| Crystal | Symmetry | System | Functional | Remark | Result | measured |
|---|---|---|---|---|---|---|
| (0 0 1)-oriented cubic V2Al3 surface | P4_132 | 10.0 Å film | HSEsol | - | calculated VBM–CBM gap 0.00 eV | - |
| orthorhombic Ta3GaN | Cmcm | - | r2SCAN-L | - | mean atomic volume 14.4 A^3/atom | - |
| (1 1 0)-oriented tetragonal IrCoPtAl surface | P4mm | 5.9 Å film | DFT-HSE06 | - | work function Φ 4.79 eV | - |
| Al4SeS3Cl4 | P3m1 | - | PET-MAD-S 1.6+D3(BJ) (machine-learned potential) | - | Hill-averaged shear modulus GH 15.58 GPa; aggregate Young's modulus Y (VRH) 39.69 GPa; elastic modulus C11 86.08 GPa; elastic modulus C12 28.66 GPa; elastic modulus C13 6.07 GPa; elastic modulus C33 38.58 GPa | - |
| monoclinic ordered PtSe1.8Te0.2 | Cm | nanosheet, 2 layers | BEEF-vdW | doubtful | EA 4.96 eV | - |
| orthorhombic Ba2P | Cmce | sulfur dopant on a phosphorus site, 1 in 8 | DFT-PBEsol | - | substitution energy E_sub -1.60 eV | - |
| monoclinic InMoO4F | C2/m | tantalum dopant on a molybdenum site, 1 in 4 | DFT-HSE06 | - | calculated largest energy gap near the Fermi level 3.641 eV; calculated occupied-unoccupied gap 1.794 eV; net magnetic moment of the simulation cell (spin only) 1 Bohr magnetons; largest local magnetic moment (spin contribution) 0.773 Bohr magnetons | - |
| half-Heusler TiIrAs | F-43m | - | DFT-PBEsol | - | mean atomic volume 16.9 A^3/atom | - |
| orthorhombic ordered Ag7Sn0.5Ge0.5 | Amm2 | neutral vacant silver site (site 4 of 7), 32-atom cell | DFT-r2SCAN | - | electronic DOS in a window of about ±0.4 eV centered on the Fermi energy 0.280 states/eV per atom | - |
| cubic HfAuIn | F-43m | cadmium dopant on a gold site, 1 in 16 | DFT-r2SCAN | - | lattice parameter along the a axis 6.439 Å; average distance from the impurity site to the 8 nearest atoms 2.837 Å; change in cell volume per atom 0.447 % | - |
| trigonal HfPt2O6 | P-31m | neutral hafnium interstitial, 27-atom cell | DFT-HSE06 | - | calculated occupied-unoccupied gap 0.937 eV | - |
| monoclinic Ba2ZnSi2O7 | C2/c | rubidium dopant on a barium site, 25% Rb | mBEEF | - | net magnetic moment of the simulation cell (spin only) 1 Bohr magnetons; largest local magnetic moment (spin contribution) 0.167 Bohr magnetons | - |
| tetragonal KNbO3 | - | selenium dopant on an oxygen site (next to 2 Nb), 1 in 24 | DFT-PBEsol | - | substitution energy E_sub 5.30 eV | - |
| orthorhombic AgC2N3 | Pnma | tellurium dopant on a silver site, 1 in 8 | DFT-r2SCAN | - | largest local magnetic moment (spin contribution) 0.246 Bohr magnetons | - |
| hexagonal Zr6FeSn2 | P-62m | - | r2SCAN+rVV10 | - | mean atomic volume 21.2 A^3/atom | - |
| monoclinic ordered W0.25Mo0.75Se1.75Te0.25 | Pm | - | HSE06+D3(BJ) | - | calculated largest energy gap near the Fermi level 1.280 eV; calculated occupied-unoccupied gap 1.280 eV | - |
| orthorhombic ordered In0.5Ga0.5Sb | C222 | neutral vacant gallium site (site 2 of 2), 36-atom cell, from the pure elements | WC | doubtful: it includes the strain energy of another functional's geometry | E_f 0.75 eV | - |
| monoclinic Cu8AgPd5In6Sn4 | Pm | - | PET-OMAD-S (machine-learned potential) | - | highest Γ-point phonon frequency of the simulation cell 233.7 cm^-1 | - |
| orthorhombic Tl2CrFI3 | Immm | - | DFT-r2SCAN | - | mean atomic volume 31.8 A^3/atom | - |
| Ca2ZrPt3Ge4 | P-4m2 | neutral Pt vacancy (5-fold site), 30-atom cell, from the pure elements | DFT-PBEsol | - | E_f 1.84 eV | - |
| trigonal ordered Hg0.375Zn0.625S0.625Se0.375 | P3m1 | bromine dopant on a selenium site (next to 4 Hg), 1 in 9 | DFT-r2SCAN | - | substitution energy E_sub 0.18 eV | - |
| tetragonal PdPtGe | P4/nmm | - | DFT-HSE06 | - | electronic DOS in a window of about ±0.4 eV centered on the Fermi energy 0.141 states/eV per atom | - |
| monoclinic VSnS4 | P2/c | neutral vacant sulfur site (next to 2 Sn and 1 V), 24-atom cell | r2SCAN+D3(BJ) | - | electronic DOS in a window of about ±0.4 eV centered on the Fermi energy 0.233 states/eV per atom; spin polarization around the Fermi energy 92.76 %; net magnetic moment of the simulation cell (spin only) 6 Bohr magnetons; largest local magnetic moment (spin contribution) 1.629 Bohr magnetons | - |
| trigonal Rb2AgRhCl6 | P-3m1 | - | PET-OMat-S+D3(BJ) (machine-learned potential) | - | K0 14 GPa | - |
| rock-salt LiI | - | - | DFT-r2SCAN | - | formation energy -1.50 eV per atom | formation enthalpy = -270.3 kJ/mol (cubic, 298 K) |
| hexagonal TaNi6Zn | P-6m2 | neutral vacant nickel site (site 1 of 2), 24-atom cell, from the pure elements | PET-OMat-S (machine-learned potential) | - | E_f 1.57 eV | - |
| cubic W3Ni2N | P4_132 | phosphorus dopant on a nitrogen site, 1 in 4 | SCAN+rVV10 | - | electronic DOS in a window of about ±0.4 eV centered on the Fermi energy 0.580 states/eV per atom | - |
| monoclinic Hf5Nb3In4 | Cm | - | MACE-MPA-0 (machine-learned potential) | doubtful: it relaxed to a cell whose proportions differ from the given one's by over 8% | Hill-averaged shear modulus GH 32.86 GPa; aggregate Young's modulus Y (VRH) 90.18 GPa; highest Γ-point phonon frequency of the simulation cell 164.7 cm^-1; formation energy referenced to the Cmcm phases of Nb2In and Hf2In 0.868 meV per atom; Poisson's ratio (Voigt–Reuss–Hill average) 0.372; longitudinal sound speed in the polycrystalline material 3.856 km/s | - |
| (1 0 0)-oriented orthorhombic BeZnS2 surface | Pna2_1 | 12.4 Å film | PET-OMAD-S (machine-learned potential) | - | surface energy γ 0.55 J/m^2 | - |
| orthorhombic Sr2In3 | Fdd2 | - | DFT-PBEsol | - | formation energy -0.46 eV per atom | - |
| (1 1 0)-oriented tetragonal HfTiTaPd surface | P4mm | 9.1 Å film | DFT (LDA) | - | electronic DOS in a window of about ±0.2 eV centered on the Fermi energy 1.180 states/eV per atom | - |
| Ta2Nb3Ru5 | P2/m | Hf substituting for Ta, 1 in 6 | DFT-HSE06 | doubtful: the cell isn't fully relaxed | substitution energy E_sub -0.40 eV | - |